Computed values

With DFT-PBEsol, we obtain for Ti3ZnIn2 (space group P4/mmm, no. 123) (remark: without LO-TO splitting) a highest-frequency Γ mode without LO–TO splitting of 241 1/cm.